Crystal; Symmetry; Theory; Remark; Bulk modulus [GPa]
Al2CrNb3C2; P3m1; GGA-PBEsol; -; 187
HfIn2C; P63/mmc; BEEF-vdW; -; 92
Ni2MnCo3Fe2; Cmmm; GGA-PBEsol; not the ground state; 205
Pd3IrGe2Si2; P4mm; PET-OMat-S (machine-learned potential); -; 147